DFT results

A15 V3Ge (Pm-3n), +1.5% uniaxial strain along [110], other dimensions held
functional: vdW-DF3-opt1
DOS near EF (about ±0.2 eV): 1.544 states/eV per atom
strain energy: 1.680 meV/atom
tension-positive uniaxial stress: 3.560 GPa

HfNb₂MoC₄ (C2/m, monoclinic)
functional: PBEsol
DOS near EF (about ±0.2 eV): 0.416 states/eV per atom

MgLa2C2 (I4/mmm)
functional: OFR2
DOS near EF (about ±0.2 eV): 0.794 states/eV per atom

GeSnC (I-4m2)
functional: PBEsol
DOS near EF (about ±0.2 eV): 0.317 states/eV per atom